Calculations on Na2CuSnCl6 in R3 (1 GPa) with DFT (PBEsol) yield a N(E) within ~0.2 eV of EF of 0.186 states/eV per atom.
Calculations on Ti2VMo2 in R-3m with PET-OMAD-S (machine-learned potential) yield a frequency of the lowest Γ-point optical mode (negative values denote imaginary frequencies) of 169.8 cm^-1.